Calculated properties

| compound | symmetry | case | theory | remark | result |
|---|---|---|---|---|---|
| LaCu2 | P6/mmm | - | r2SCAN + SOC | not checked against measurements | ballistic conductance per area (across the (0001) plane) 0.508 ×10¹⁵ S/m²; ballistic conductance per area (across the (10-10) plane) 0.688 ×10¹⁵ S/m²; ballistic conductance per area (across the (11-20) plane) 0.713 ×10¹⁵ S/m²; ballistic conductance per area (across the (10-11) plane) 0.644 ×10¹⁵ S/m²; ballistic conductance per area (mean over all planes) 0.659 ×10¹⁵ S/m² |
| Heusler YPd₂Sn | - | DFT-r2SCAN optimised crystal structure | r2SCAN + SOC | the lattice has imaginary phonons at 295 K in one or more functionals | ballistic conductance per area (across the (001) plane) 0.501 ×10¹⁵ S/m²; ballistic conductance per area (across the (110) plane) 0.524 ×10¹⁵ S/m²; ballistic conductance per area (across the (111) plane) 0.535 ×10¹⁵ S/m² |
| CaPtIn | Pnma | r2SCAN structure, axes b < a < c | hybrid DFT (HSE06) | - | ballistic conductance per area (across the (001) plane) 0.360 ×10¹⁵ S/m²; ballistic conductance per area (across the (100) plane) 0.402 ×10¹⁵ S/m²; ballistic conductance per area (across the (010) plane) 0.542 ×10¹⁵ S/m²; ballistic conductance per area (across the (110) plane) 0.535 ×10¹⁵ S/m²; ballistic conductance per area (across the (101) plane) 0.393 ×10¹⁵ S/m²; ballistic conductance per area (across the (011) plane) 0.517 ×10¹⁵ S/m² |
| TaNiP | Pnma | r2SCAN structure, axes b < a < c | DFT (PBEsol) | - | ballistic conductance per area (across the (001) plane) 0.191 ×10¹⁵ S/m²; ballistic conductance per area (across the (100) plane) 0.180 ×10¹⁵ S/m²; ballistic conductance per area (across the (010) plane) 0.178 ×10¹⁵ S/m²; ballistic conductance per area (across the (110) plane) 0.182 ×10¹⁵ S/m²; ballistic conductance per area (across the (101) plane) 0.192 ×10¹⁵ S/m²; ballistic conductance per area (across the (011) plane) 0.181 ×10¹⁵ S/m² |
| La₃Pd₄Ge₄ | Immm, no. 71 | r2SCAN-relaxed structure, a < b < c | hybrid DFT (HSE06) | - | ballistic conductance per area (across the (111) plane) 0.480 ×10¹⁵ S/m² |
| LaPt | Cmcm, no. 63 | r²SCAN geometry, a < c < b setting | r2SCAN + SOC | - | ballistic conductance per area (across the (001) plane) 0.715 ×10¹⁵ S/m²; ballistic conductance per area (across the (100) plane) 0.583 ×10¹⁵ S/m²; ballistic conductance per area (across the (010) plane) 0.450 ×10¹⁵ S/m²; ballistic conductance per area (across the (110) plane) 0.586 ×10¹⁵ S/m²; ballistic conductance per area (across the (101) plane) 0.696 ×10¹⁵ S/m²; ballistic conductance per area (across the (011) plane) 0.679 ×10¹⁵ S/m² |
| Pt₅CdP | P4/mmm, no. 123 | DFT-r2SCAN optimised crystal structure | LAK | - | ballistic conductance per area (across the (001) plane) 0.437 ×10¹⁵ S/m²; ballistic conductance per area (across the (100) plane) 0.467 ×10¹⁵ S/m²; ballistic conductance per area (across the (110) plane) 0.465 ×10¹⁵ S/m²; ballistic conductance per area (across the (101) plane) 0.474 ×10¹⁵ S/m²; ballistic conductance per area (across the (111) plane) 0.477 ×10¹⁵ S/m² |
| NiBe | Pm-3m, no. 221 | - | hybrid DFT (HSE06) | not checked against measurements; the lattice has imaginary phonons at 295 K in one or more functionals | ballistic conductance per area (across the (001) plane) 0.881 ×10¹⁵ S/m²; ballistic conductance per area (across the (110) plane) 0.814 ×10¹⁵ S/m²; ballistic conductance per area (across the (111) plane) 0.820 ×10¹⁵ S/m²; ballistic conductance per area (mean over all planes) 0.833 ×10¹⁵ S/m² |
| TaRhTe4 | Pmn21 | r2SCAN structure, axes a < b < c | DFT (r2SCAN) | without dispersion, so weakly bound layers or chains may lie too far apart; its Fermi surface is small, so slight doping could change this greatly | ballistic conductance per area (across the (001) plane) 0.0225 ×10¹⁵ S/m²; ballistic conductance per area (across the (100) plane) 0.0619 ×10¹⁵ S/m²; ballistic conductance per area (across the (010) plane) 0.0199 ×10¹⁵ S/m²; ballistic conductance per area (across the (110) plane) 0.0596 ×10¹⁵ S/m²; ballistic conductance per area (across the (101) plane) 0.0605 ×10¹⁵ S/m²; ballistic conductance per area (across the (011) plane) 0.0220 ×10¹⁵ S/m² |
| epsilon-Cu3Sn | Pmmn | r2SCAN structure, axes a < c < b | r2SCAN + SOC | - | ballistic conductance per area (across the (111) plane) 0.773 ×10¹⁵ S/m² |
| LaPt₂B | P6₂22, no. 180 | DFT-r2SCAN optimised crystal structure | r2SCAN + SOC | - | ballistic conductance per area (across the (0001) plane) 0.257 ×10¹⁵ S/m²; ballistic conductance per area (across the (10-10) plane) 0.197 ×10¹⁵ S/m²; ballistic conductance per area (across the (11-20) plane) 0.198 ×10¹⁵ S/m²; ballistic conductance per area (across the (10-11) plane) 0.222 ×10¹⁵ S/m² |
| LaPd₂Al₂ | P4/nmm, no. 129 | DFT-r2SCAN optimised crystal structure | r2SCAN + SOC | - | ballistic conductance per area (across the (001) plane) 0.274 ×10¹⁵ S/m²; ballistic conductance per area (across the (100) plane) 0.683 ×10¹⁵ S/m²; ballistic conductance per area (across the (110) plane) 0.664 ×10¹⁵ S/m²; ballistic conductance per area (across the (101) plane) 0.641 ×10¹⁵ S/m²; ballistic conductance per area (across the (111) plane) 0.641 ×10¹⁵ S/m² |
| Pd₃Pb₂As | Cmc2₁, no. 36 | DFT structure at the r2SCAN level, a axis longest and c shortest | DFT (PBEsol) | - | ballistic conductance per area (across the (111) plane) 0.321 ×10¹⁵ S/m² |
| Nb₃Ni₂Si | Fd-3m, no. 227 | DFT-r2SCAN optimised crystal structure | r2SCAN + SOC | - | ballistic conductance per area (across the (001) plane) 0.253 ×10¹⁵ S/m²; ballistic conductance per area (across the (110) plane) 0.257 ×10¹⁵ S/m²; ballistic conductance per area (across the (111) plane) 0.260 ×10¹⁵ S/m² |
| LaRh₂Ge₂ | I4/mmm, no. 139 | DFT-r2SCAN optimised crystal structure | r2SCAN + SOC | - | ballistic conductance per area (across the (001) plane) 0.572 ×10¹⁵ S/m²; ballistic conductance per area (across the (100) plane) 0.359 ×10¹⁵ S/m²; ballistic conductance per area (across the (110) plane) 0.353 ×10¹⁵ S/m²; ballistic conductance per area (across the (101) plane) 0.411 ×10¹⁵ S/m²; ballistic conductance per area (across the (111) plane) 0.388 ×10¹⁵ S/m² |
| SrIrIn₄ | Pmma, no. 51 | r2SCAN-optimized geometry with lattice parameters b < c < a | DFT (PBEsol) | - | ballistic conductance per area (across the (111) plane) 0.289 ×10¹⁵ S/m² |
| LiRh₃ | Imm2, no. 44 | r²SCAN geometry, a < c < b setting | DFT (r2SCAN) | - | ballistic conductance per area (across the (001) plane) 1.04 ×10¹⁵ S/m²; ballistic conductance per area (across the (100) plane) 1.39 ×10¹⁵ S/m²; ballistic conductance per area (across the (010) plane) 0.793 ×10¹⁵ S/m²; ballistic conductance per area (across the (110) plane) 1.38 ×10¹⁵ S/m²; ballistic conductance per area (across the (101) plane) 1.32 ×10¹⁵ S/m²; ballistic conductance per area (across the (011) plane) 1.03 ×10¹⁵ S/m² |
| YPdAl | Pnma | r2SCAN structure, axes b < a < c | DFT (PBEsol) | - | ballistic conductance per area (across the (111) plane) 0.422 ×10¹⁵ S/m² |
| La₂TeI₂ | R-3m, no. 166 | DFT-r2SCAN optimised crystal structure | DFT (PBEsol) | without dispersion, so weakly bound layers or chains may lie too far apart | ballistic conductance per area (across the (0001) plane) 0.0149 ×10¹⁵ S/m²; ballistic conductance per area (across the (10-10) plane) 0.267 ×10¹⁵ S/m²; ballistic conductance per area (across the (11-20) plane) 0.265 ×10¹⁵ S/m²; ballistic conductance per area (across the (10-11) plane) 0.265 ×10¹⁵ S/m² |
| YAl₂Si₂ | P-3m1, no. 164 | DFT-r2SCAN optimised crystal structure | r2SCAN + SOC | - | ballistic conductance per area (across the (0001) plane) 0.146 ×10¹⁵ S/m²; ballistic conductance per area (across the (10-10) plane) 0.522 ×10¹⁵ S/m²; ballistic conductance per area (across the (11-20) plane) 0.528 ×10¹⁵ S/m²; ballistic conductance per area (across the (10-11) plane) 0.464 ×10¹⁵ S/m² |
| ZrBeSi | P6₃/mmc, no. 194 | DFT-r2SCAN optimised crystal structure | r2SCAN + SOC | - | ballistic conductance per area (across the (0001) plane) 0.175 ×10¹⁵ S/m²; ballistic conductance per area (across the (10-10) plane) 0.164 ×10¹⁵ S/m²; ballistic conductance per area (across the (11-20) plane) 0.162 ×10¹⁵ S/m²; ballistic conductance per area (across the (10-11) plane) 0.167 ×10¹⁵ S/m² |
| AlB2-type LuB₂ | P6/mmm, no. 191 | DFT-r2SCAN optimised crystal structure | DFT (r2SCAN) | - | ballistic conductance per area (across the (0001) plane) 0.618 ×10¹⁵ S/m²; ballistic conductance per area (across the (10-10) plane) 0.705 ×10¹⁵ S/m²; ballistic conductance per area (across the (11-20) plane) 0.702 ×10¹⁵ S/m²; ballistic conductance per area (across the (10-11) plane) 0.690 ×10¹⁵ S/m² |
| LuCd₃ | Cmcm, no. 63 | r2SCAN-relaxed structure, c < a < b | r2SCAN + SOC | - | ballistic conductance per area (across the (111) plane) 0.529 ×10¹⁵ S/m² |
| ε1-Cu₃Ge | Pmmn, no. 59 | r²SCAN geometry, a < c < b setting | r2SCAN + SOC | - | ballistic conductance per area (across the (111) plane) 0.792 ×10¹⁵ S/m² |